Tl3AlF6 (Fm-3m) / DD-r2SCANH with spin-orbit coupling / computed electronic band gap 5.83 eV